Computed values

Mg₂Rh₄In₂B (I4/mmm) by r²SCAN -> imaginary part of the interband dielectric function at 0.5 eV 14, imaginary part of the interband dielectric function at 0.75 eV 14, imaginary part of the interband dielectric function at 1 eV 19, imaginary part of the interband dielectric function at 1.25 eV 20, imaginary part of the interband dielectric function at 1.5 eV 21, imaginary part of the interband dielectric function at 2 eV 12
Au₄SnP₁₀ (R3m) by r²SCAN -> ε′(633 nm) 20, imaginary part of the dielectric function at 633 nm 9.2
Sc₂CoAgGa₄ (Amm2) by r²SCAN -> elastic stiffness constant C44 41.3 GPa, elastic stiffness constant C55 68.5 GPa, elastic stiffness constant C66 91.4 GPa
LaCoNi (Imma) by r²SCAN -> Co–Ni nearest-neighbor distance 2.29 Å, La–Ni nearest-neighbor distance 3.10 Å
Y₄Rh₂Pd (I4̄2d) by r²SCAN -> volume 23.0 Å³ per atom
LaCu₂GaSn (P4/nmm) by r²SCAN -> 5d-projected electron count per La site in the occupied bands 2.3, barycentre of the filled part of the La 5d band referenced to the Fermi energy -2.24 eV, 4f-projected electron count per La site in the occupied bands 0.2, barycentre of the filled part of the La 4f band referenced to the Fermi energy -1.67 eV, 3d-projected electron count per Cu site in the occupied bands 9.7, barycentre of the filled part of the Cu 3d band referenced to the Fermi energy -3.25 eV
RbP4N7 (Pnma) by r²SCAN -> effective mass of electrons 0.88 m0
ScSb₃S₆ (P2₁/m) by r²SCAN+rVV10 -> electron effective mass at 15° from the c axis 0.40 m0, me* along b 0.68 m0, electron effective mass m* along a direction tilted 15° from the reciprocal axis a* 2.2 m0
FeSnF₆ (P1̄) by r²SCAN+U shifted to the HSE06 gap -> RI (long-wavelength limit) 1.49, ε_inf 2.23, refractive index at 589 nm 1.51, long-wavelength birefringence 0.010, optical anisotropy Δn (589 nm) 0.013, optical absorption edge at 1 μm⁻¹ (direct transitions only) 3.86 eV
SrCaSi (P4/nmm) by r²SCAN -> mean Bader basin volume V_Bader of Sr 23.8 Å^3, mean Bader basin volume V_Bader of Ca 17.5 Å^3, mean Bader basin volume V_Bader of Si 59.5 Å^3
VPd14Zn (P4/mmm) by r²SCAN -> saturation magnetization 0.021 T, spin polarization at EF 33 %
Mn₄GaAlC₂ (P6̄m2) by r²SCAN -> ε′(633 nm) 11, imaginary part of the dielectric function at 633 nm 25
Sr₃TcH₇ (P6₃/mmc) by r²SCAN -> 4d-projected electron count per Tc site in the occupied bands 6.8, Tc 4d-band center vs. VBM (occupied states) -1.00 eV, 1s-projected electron count per H site in the occupied bands 1.4, H 1s-band center vs. VBM (occupied states) -3.75 eV
LiCN (Pnma) by HSE06 -> theoretical direct band gap 7.31 eV, theoretical band gap in the presence of spin-orbit coupling 7.31 eV
Y₆Ge₃TeSe₂ (C2/m) by r²SCAN+rVV10 -> elastic stiffness constant C44 67.9 GPa, elastic stiffness constant C55 41.6 GPa, elastic stiffness constant C66 35.7 GPa, elastic stiffness constant C15 14.1 GPa, elastic stiffness constant C25 -5.9 GPa, elastic stiffness constant C35 -7.3 GPa
Ca₄H₅Si₃B₅O₂₀ (P1) by r²SCAN with spin–orbit coupling -> magnitude of the valence-band spin splitting 0.00 meV, conduction-band spin splitting Δc 0.00 meV
Ba2Pd6AlGe (C2/m) by r²SCAN -> imaginary part of the interband dielectric function at 0.5 eV 34, imaginary part of the interband dielectric function at 0.75 eV 29, imaginary part of the interband dielectric function at 1 eV 19, imaginary part of the interband dielectric function at 1.25 eV 18, imaginary part of the interband dielectric function at 1.5 eV 19, imaginary part of the interband dielectric function at 2 eV 17
CrNiRhIr (Pmm2) by r²SCAN -> ħω_p (intraband, unscreened) 5.98 eV, minimum unscreened ħω_p over polarizations 5.51 eV, lowest-energy plasmon 23.54 eV, −Re(ε)/Im(ε) at a wavelength of 633 nm 0.27, solar absorptance αs (opaque) 29 %, light transmittance τv of a 10 nm layer 12 %
Hf₄RuRh₃ (P4/mmm) by r²SCAN -> hyperbolic bandwidth 0.00 eV, average interband ε₂ between 800 and 2500 nm 20
CaAu₁₁Ge (C2/m) by r²SCAN -> mean Bader basin volume V_Bader of Ca 14.4 Å^3, mean Bader basin volume V_Bader of Au 19.9 Å^3, mean Bader basin volume V_Bader of Ge 14.3 Å^3
La2Pt6SnB (R-3m), 119Sn Mössbauer spectrum by r²SCAN -> Sn Mössbauer isomer shift with respect to CaSnO₃ or SnO₂ 1.38 mm/s, electric quadrupole splitting at the tin nucleus 0.89 mm/s, tin electric field gradient (Vzz) -10.8 ×10²¹ V/m², ηQ(Sn) 0.00
Th7Rh3 (P63mc) by r²SCAN -> ε′(633 nm) -16, imaginary part of the dielectric function at 633 nm 24
CrSiO₂ (P2/c) by r²SCAN+U -> elastic stiffness constant C11 374 GPa, elastic stiffness constant C12 110 GPa, elastic stiffness constant C13 76.9 GPa, elastic stiffness constant C22 218 GPa, elastic stiffness constant C23 81.7 GPa, elastic stiffness constant C33 275 GPa
Tl₂PbMnO₆ (R3) by r²SCAN -> Mn–O nearest-neighbor distance 1.92 Å, Tl–O nearest-neighbor distance 2.20 Å, Pb–O nearest-neighbor distance 2.34 Å